| Compound | System | Method | Reaction barrier measured from the adsorbed reactant [eV] |
|---|---|---|---|
| the reaction Ru(dmbd)(CO)2* → Ru(dmbd)(CO)* + CO* on Ru(0001) | dmbd: 2,3-dimethylbutadiene | RPBE//rev-vdW-DF2 | 0.04 |